Simulation summary

orthorhombic F5 Pd1 Rb3 in Pnma, #62; r2SCAN+rVV10; net magnetic moment μ: 0.0 Bohr magnetons per atom
elpasolite Cs2NaCeCl6; r2SCAN+rVV10 (remark: the magnetic order is undecided); net magnetic moment μ: 0.1 Bohr magnetons per atom